SrY7 (Fm-3m) | DFT-r2SCAN | nearest neighbours (Sr–Y): 3.70 Å | nearest neighbours (Y–Y): 3.70 Å